TaSi2C3 [P3m1] | TPSS | heat of formation: -0.1 eV per atom